DFT results

At the r2SCAN+SOC level, the (11-20) face of Sc2Zr3Zn2 [R3m, No. 160] (4.8 Å thick) shows a work function Φ of 3.6 eV.

According to DFT-HSE06, BaInAs [Pnma, No. 62] has a density of states within about 0.4 eV of the Fermi energy of 0.150 states/eV per atom.